First-principles data

SrCaSi in Pnma, orthorhombic
functional: DFT-r2SCAN
r2SCAN phonon thermal conductivity in the a direction at room temperature from Boltzmann transport theory: 2.35 W/m·K
κL along b at room temperature (r2SCAN, phonon BTE): 2.58 W/m·K
lattice thermal conductivity along the c axis at room temperature (BTE, r2SCAN): 2.52 W/m·K
phonon mean free path at which the normalized cumulative κL reaches 0.5 (BTE with r2SCAN, T = 300 K): 33.1 nm
isotopically pure average lattice thermal conductivity at room temperature (r2SCAN, BTE): 2.50 W/m·K
four-phonon (4ph) share of scattering among the phonons responsible for heat transport at room temperature from the Peierls–Boltzmann equation in r2SCAN: 8.0 %